We ran r2SCAN+rVV10 on restructured pre-fluorinated wurtzite ZnO(10-10) carrying F, following adsorption of 1.5 HF nm⁻² (periodic surface cell, 1.34 nm² in area) (remark: a rebuilt layer, which a real surface needn't reach) and found that its number of broken back bonds in the cell is 3. When a rearranged form of fluorinated α-Al2O3(1-102), with terminal F and bridging F, after adsorbing 1.6 HF per nm² (periodic surface cell, 1.22 nm² in area) is calculated with r2SCAN+rVV10 (remark: a rebuilt layer, which a real surface needn't reach), the number of broken back bonds in the cell is 19. When the AlN(0001) surface precovered with 3/4 ML OH and 1/4 ML H2O atop Al, with 2.0 HCl per nm² then adsorbed (periodic surface cell, 1.00 nm² in area) is calculated with r2SCAN+rVV10 (remark: a rebuilt layer, which a real surface needn't reach; the polar slab has an unscreened field; the starting surface has a lower form), the number of broken back bonds in the cell is 9. We ran r2SCAN+rVV10 on diamond(111), with one H on each top C atom, after adsorbing 18.3 O per nm² (periodic surface cell, 0.88 nm² in area) and found that its number of broken back bonds in the cell is 0. We ran r2SCAN+rVV10 on 4H-polytype SiC(0001) with a single H on each top Si atom, after it has adsorbed 4.1 HCl per nm² (periodic surface cell, 0.98 nm² in area) (remark: a rebuilt layer, which a real surface needn't reach; on the hexagonally stacked one of this polytype's two terraces) and found that its number of broken back bonds in the cell is 5. We ran r2SCAN+rVV10 on N-adsorbed Nb(110) (θ = 9.8 N/nm², initially adsorbate-free surface) (periodic surface cell, 0.92 nm² in area) (remark: a rebuilt layer, which a real surface needn't reach) and found that its number of broken back bonds in the cell is 2. When N-adsorbed Rh(111) (θ = 4.0 N/nm², initially adsorbate-free surface) (periodic surface cell, 0.75 nm² in area) is calculated with r2SCAN+rVV10 (remark: its electronic state is in doubt; r2SCAN+rVV10's magnetism here may be an artefact), the number of broken back bonds in the cell is 0. When initially clean monoclinic HfO2(-111) with 5.3 HCl per nm² adsorbed (periodic surface cell, 1.31 nm² in area) is calculated with r2SCAN+rVV10 (remark: a rebuilt layer, which a real surface needn't reach), the number of broken back bonds in the cell is 6. When originally bare Cu2O(111) in which 4.8 O per nm² were replaced by 2 Cl apiece (periodic surface cell, 1.24 nm² in area) is calculated with r2SCAN+rVV10 (remark: a rebuilt layer, which a real surface needn't reach), the number of broken back bonds in the cell is 13. When Ge(111), with one H on each top Ge atom, after adsorbing 0.8 HCl per nm² (1.25 nm² cell) is calculated with r2SCAN+rVV10 (remark: a rebuilt layer, which a real surface needn't reach), the number of broken back bonds in the cell is 1. We ran r2SCAN+rVV10 on initially bare W(110), after adsorbing 14.2 Br per nm² (0.85 nm² cell) (remark: a rebuilt layer, which a real surface needn't reach) and found that its number of broken back bonds in the cell is 6. We ran r2SCAN+rVV10 on SrO-terminated tetragonal SrTiO3(001), hydroxylated and reconstructed, with bridging OH (two Sr each) and lattice OH, and Br in place of 3.3 OH per nm² (periodic surface cell, 1.21 nm² in area) and found that its number of broken back bonds in the cell is 0.